When CdO (Fm-3m) is measured, the Debye temperature is 255 K (NaCl structure, diffraction, divalent-ion scattering factors, X-ray Debye-Waller factors). According to DFT-PBEsol, cadmium monoxide (CdO) (Fm3̄m) has a G_Hill of 48.31 GPa, an E_VRH of 130.5 GPa, a Poisson's ratio from the Hill-averaged bulk and shear moduli of 0.351, a speed of sound (longitudinal, polycrystalline) of 5.073 km s⁻¹, a S-wave velocity of the polycrystalline material of 2.430 km s⁻¹ and a θ_D from elastic constants of 345.7 K.